First-principles data

[DFT-HSE06] Na₅HCl₄ (R3̄m), (112̄0)-oriented surface, 5.8 Å slab: specific surface energy = 0.34 J/m2